DFT results

Within DFT (PBEsol), InLiO in P4/mmm (at 5 GPa) (remark: without LO-TO splitting) is found to have a highest Γ-point phonon frequency of 379 1/cm.

Within PET-MAD-S 1.6 (machine-learned potential), rhombohedral LaCuNCl in R3m, #160 (remark: without LO-TO splitting) is found to have a highest Γ-point phonon frequency of 672 1/cm.

InAlPAs in R3m (+3% biaxial strain in the (0001) plane, other dimensions held) was studied in GFN1-xTB (tight binding) (remark: without LO-TO splitting), where its highest Γ-point phonon frequency equals 321 1/cm.

Within rev-vdW-DF2, tetragonal ordered Ge0.75Si0.25 in P-4m2, #115 (ε_[001] = +2%, uniaxial) (remark: without LO-TO splitting) is found to have a highest Γ-point phonon frequency of 379 1/cm.